## 4H-silicon carbide, complex of a substitutional boron impurity at the carbon site and a hydrogen interstitial, on the quasi-cubic site of C, net spin 1 μB at charge -1 and 0 μB at charge -2
DD-r2SCAN + one-dimensional multiphonon theory with HSE06 coupling results
remark: one charge is never the lowest (negative U); the pair isn't bound at some charges; one vibration describes it poorly; such values missed their lab check badly, and real capture can be far faster
electron trapping cross-section at room temperature, direct multiphonon mechanism, trap charge -1 before capture: 6e-18 cm²